First-principles data

DFT (r2SCAN) run on ZnK₄O₃ (P1̄, triclinic) finished: bulk over shear modulus = 2.70, longitudinal sound speed = 3.94 km/s, transverse sound speed = 1.96 km/s, mean sound speed = 2.20 km/s, Debye temperature = 245 K, minimum lattice thermal conductivity = 0.61 W/(m K)
r2SCAN+rVV10 run on SnCdSbAs (Cc, monoclinic) finished: nearest neighbours (Sn–As) = 2.63 Å, nearest neighbours (Cd–As) = 2.64 Å, nearest neighbours (Cd–Sb) = 2.81 Å